Calculated properties

[RPBE] a single Cr adatom at a close-packed step of Al(100) (remark: the same calculation in r2SCAN+rVV10 missed its lab check on barriers): terrace migration energy for hopping, upper terrace = 0.620 eV, hopping activation energy along the base of the step = 0.331 eV, energy barrier for an adatom at the upper step edge to hop down to the lower terrace = 0.856 eV, Ehrlich-Schwoebel (ES) barrier, hopping mechanism, as descent saddle minus terrace saddle = 0.196 eV, step-edge exchange barrier for downward transport, referenced to the adatom at the upper edge = 0.289 eV, ES barrier for descent by exchange, E_saddle(step) − E_saddle(terrace) = -0.371 eV
[r2SCAN on HSE06 geometries] sapphire (aluminium oxide), complex formed by a La dopant on an Al site and an O vacancy defect (La_Al–Vac_O), charge -1, spin 1/2, about C1 symmetry, nucleus: O with 4 Al at 1.85 to 1.97 Å, 3.62 Å from the atom with the most spin (remark: in a test radical the isotropic part was over 25% off the all-electron value): isotropic ¹⁷O hyperfine constant A_iso = -48.3 MHz, anisotropic part b of the ¹⁷O hyperfine interaction (A∥ = a_iso + 2b) = -3.83 MHz
[HSE06 hybrid DFT] N vacancy with added H near the Al2O3/GaN(0001) interface, Ga-face GaN(0001)/Al2O3, interface no. 1, 1.5 Å on the GaN side (remark: one site in one model; the passivant doesn't stay bonded at the defect; its depth differs with its charge): total spin magnetic moment (q = +3) = 1 μB, nearest-neighbor distance of the H atom, to O, charge state +3 = 0.967 Å, IAO-based partial atomic charge on H at total charge +3 = 0.40 e, peak single-atom spin from Hirshfeld population analysis, on Ga, in the +3 charge state = 0.33 μB
[DD-PBE0 on HSE06 geometries] rutile GeO2 [P42/mnm], Pt on Ge's site, charge +1, spin 1/2, about D2h symmetry, nucleus: Ge with 6 O at 1.85 to 1.92 Å, 2.94 Å from the atom with the most spin, mean of 2 alike: spin density integrated over the atom's Voronoi cell = -0.001 electrons
[harmonic transition-state theory on rev-vdW-DF2] PH2* dissociating to PH* + H* on Al/Cu-terminated θ-CuAl2(101) (remark: this method missed its lab check on barriers): log10 of the rate constant of the forward reaction in s⁻¹ at 200 °C = 6.4, log10 of the rate constant of the forward reaction in s⁻¹ at 300 °C = 7.6, log10 of the rate constant of the forward reaction in s⁻¹ at 400 °C = 8.4, log10 of the reverse rate coefficient in s⁻¹ per surface site at 300 °C, for unit coverages of the reacting species = 5.6
[PBEsol on HSE06 geometries] 3C-SiC [F-43m], Mn on Si's site, 3C polytype, charge 0, spin 3/2, about Cs symmetry, nucleus: Si with 4 C at 1.87 to 1.89 Å, 3.12 Å from the atom with the most spin, mean of 2 alike (remark: the isotropic part lacks core polarization): isotropic hyperfine constant a(²⁹Si) = -11.8 MHz, silicon-29 dipolar hyperfine coupling constant (A∥ − A_iso)/2 = -0.88 MHz
[binary-encounter-Bethe (BEB) theory on Hartree-Fock orbitals with an ωB97M-V threshold] gaseous SiH2(SMe2), name: (dimethyl sulfide)dihydridosilicon (remark: this method missed its lab check): peak electron-impact TICS = 14.0 Å²
[RPBE on r2SCAN geometries] zirconium disilicide [Cmcm], Cr in an interstitial position (Cr_i) (remark: not checked against measurements): dissolution energy of Cr, referenced to bulk Cr = 0.41 eV